DFT results

Compound & Symmetry & Method & N(E$_F$) with SOC [per eV per atom] \\
\hline
Sc$_2$Pt$_9$Au & P4/mmm, tetragonal & r2SCAN & 0.90 \\